Simulation summary

Crystal  Symmetry  System  Functional  Remark  Result
As1 Bi1 In2  #122  -  PET-OMAD-S (machine-learned potential)  without LO-TO splitting  ω_max(Γ) 206 cm⁻¹
As1 B5 P3 Sb1  #160  -  DFT (r2SCAN)  -  ΔEf -0.1 eV per atom
Ag1 Ba1 Br6 Ca1 Na1  #146  -  rev-vdW-DF2  -  electron band mass 0.35 m0
Fe3 V1  #221  ε = +1% along [111], all other strain components zero  DFT (PBEsol)  doubtful  frequency of the lowest Γ-point optical mode (negative values denote imaginary frequencies) 213.8 cm⁻¹
Be1 Hg2 Te4 Zn1  #160  -  PET-OMat-S (machine-learned potential)  -  bulk modulus B 39 GPa
SiBr3  R-3  at 2 GPa  HSE06+D3  -  unit cell dimension a 6.354 Å; c 20.55 Å; mass density 3.713 g cm⁻³; average nearest-neighbor distance 2.188 Å; smallest first-neighbour distance of bromine 2.188 Å; maximum first-shell bond length around bromine 2.188 Å
BaIn2AgZn  I4mm  -  SevenNet-l3i5 (machine-learned potential)  without LO-TO splitting  ω_max(Γ) 158 cm⁻¹
Ba4SiGeS4Se4  Pm  -  vdW-DF2  -  mean atomic volume 32 A^3/atom
Ni2 Pd1 Ru1  #123  keeping the MnPdNi2 lattice  WC  -  net spin moment 0.0 μ_B/atom
Ge2 Na2 O5  #12  -  DFT (PBEsol)  -  electron band mass 0.33 m0
ordered AlAs0.25Sb0.75  #115  +2% uniaxial deformation along [100]  PET-MAD-S 1.6 (machine-learned potential)  -  mean atomic volume 28 A^3/atom
Ag2 Si1 Te3  #15  -  AM05  doubtful: it includes the strain energy of another functional's geometry  ΔEf 0.1 eV per atom